{"compound": "Pd2CuIn", "space_group": "I4/mmm", "system": "(100) surface, 6.1 Å film", "method": "optB88-vdW", "work function φ [eV]": 4.68}
{"compound": "intermetallic Ta8Ni", "space_group": "I4/mmm, tetragonal", "system": "(110) slab, slab thickness = 6.7 Å", "method": "HSE06", "calculated band gap [eV]": 0.00}
{"compound": "Cs2AgAs", "space_group": "Cmcm", "system": "neutral As vacancy, 32-atom cell", "method": "PBEsol", "calculated largest gap near EF [eV]": 0.844, "calculated occupied-unoccupied gap [eV]": 0.000}
{"compound": "Ca2AgAu3Ge2S4Se4", "space_group": "P2", "method": "r2SCAN", "formation energy from the elements [eV per atom]": -0.73}